Simulation summary

Calculations on Ba7In3O2 (space group Cmmm) with Meep, on r²SCAN yield a wire grid polarizer contrast ratio at 193 nm of 2.7 dB and a WGP transmittance at 193 nm of 16 %.
Calculations on Ba2S3 (space group I41md) (gap: HSE06, wavelength: 193, period: 100, width: 30, height: 225) with Meep, on r²SCAN+U+rVV10 with the gap of HSE06 yield a wire grid polarizer contrast ratio at 193 nm of 51.2 dB and a WGP transmittance at 193 nm of 9 %.
With Meep, on r²SCAN, we obtain for Ca₇Ge₃P₂ (space group Cmmm) a wire grid polarizer contrast ratio at 193 nm of 7.8 dB and a WGP transmittance at 193 nm of 21 %.
With Meep, on r²SCAN, we obtain for Zn2Ni3SbO8 (space group R-3m) a wire grid polarizer contrast ratio at 193 nm of 20.3 dB and a WGP transmittance at 193 nm of 33 %.
With Meep, on r²SCAN with the gap of HSE06, we obtain for ordered In₀.₇₅Al₁.₂₅O₃ (space group Ia-3d) a wire grid polarizer contrast ratio at 193 nm of 9.9 dB and a WGP transmittance at 193 nm of 56 %.
Calculations on Ni₂O₇V₂ (space group P2₁/c) (gap: HSE06, wavelength: 193, period: 100, width: 30, height: 150) with an index that was given by hand (remark: with an index that was given by hand) yield a wire grid polarizer contrast ratio at 193 nm of 33.1 dB, a WGP transmittance at 193 nm of 23 %, a film RI at 193 nm of 2.73 and an extinction coefficient k of the film at 193 nm of 1.64.
Calculations on LiCaMgSiN3 (space group C2/m) with Meep, on r²SCAN with the gap of HSE06 yield a wire grid polarizer contrast ratio at 193 nm of 31.1 dB and a WGP transmittance at 193 nm of 19 %.
With Meep, on r²SCAN+U, we obtain for alpha-MnMoO₄ (space group C2/m) (gap: own, wavelength: 193, period: 100, width: 30, height: 150) a wire grid polarizer contrast ratio at 193 nm of 21.4 dB and a WGP transmittance at 193 nm of 31 %.